First-principles data

- gallium zinc oxide (amorphous, 2 Ga per 1 Zn), Ga atom (bonded to 4 O; 3.57 Å from the defect) at an O vacancy (charge +2; the missing O was bonded to 2 Ga and 1 Zn; nearest metals Ga at 1.9 Å, Ga at 2.2 Å, Zn at 2.5 Å, Ga at 3.4 Å and Ga at 3.5 Å): HSE06 on r²SCAN geometries (remark: such values missed their lab check; a learned potential made the glass; the sign means little, as η is near 1) quadrupole interaction constant C_Q of the ⁷¹Ga nucleus -8.5 MHz
- indium gallium oxide (amorphous, 1 In per 2 Ga), Ga atom (bonded to 4 O at 1.81 to 1.95 Å), melt-quench model no. 6, without defects: LAK on r²SCAN geometries (remark: such values missed their lab check; a learned potential made the glass) quadrupole interaction constant C_Q of the ⁷¹Ga nucleus -22.8 MHz
- indium gallium oxide (amorphous, 1 In per 5 Ga), Ga atom (bonded to 4 O; 2.49 Å from the defect) at an O vacancy holding one H (charge -1; as H on metal; the missing O was bonded to 1 In and 2 Ga; nearest metals Ga at 1.7 Å, In at 1.8 Å, Ga at 2.2 Å, Ga at 3.2 Å and Ga at 3.3 Å): HSE06 on r²SCAN geometries (remark: such values missed their lab check; a learned potential made the glass; metals trap two of the electrons, and in HSE06 such forms are almost never as stable as charge +1) quadrupole interaction constant C_Q of the ⁷¹Ga nucleus 25.7 MHz